Formula  Symmetry  Case  Theory  Result  observed
bismuth selenide (Bi₂Se₃)  No. 12  at 3 GPa  sX-LDA  calculated band gap E_g 0.42 eV  Bi2Se3 (tetradymite type, R-3m) at ambient pressure: band gap 0.28 eV
ordered Hf₀.₂₅Zr₀.₇₅S₁.₅Se₀.₅  No. 156  -  rev-vdW-DF2  average volume per atom 23.3 Å³/atom  -